Task: estimate the r2SCAN+rVV10 result for an unsupported (001) nanosheet comprising 5 cationic layers of orthorhombic Pbcn-ZrO₂ (indexed with a = 5.0 Å, b = 5.6 Å, c = 5.2 Å, no adsorbates) (remark: not checked against measurements).
Answer: energy of the crystal that it was cut from relative to the bulk monoclinic (P21/c) phase 142.5 meV per cation

Q: What does r2SCAN on r2SCAN+rVV10 geometries give for a free-standing (110) slab of cubic (Fm-3m) HfO₂ with 8 cation layers (no adsorbates) (remark: not checked against measurements)?
A: The energy of the crystal that it was cut from relative to the bulk monoclinic (P21/c) phase is 233.2 meV per cation.

Q: What does one-shot HSE06 on r2SCAN+rVV10 orbitals and geometries give for an unsupported 10-cation-layer (011) slab cleaved from ferroelectric o-Hf₀.₅Zr₀.₅O₂ (Pca21) ([001] polar axis, Hf and Zr on alternating atomic planes, pristine surfaces) (remark: not checked against measurements)?
A: The energy of the crystal that it was cut from relative to the bulk monoclinic (P21/c) phase is 66.1 meV per cation.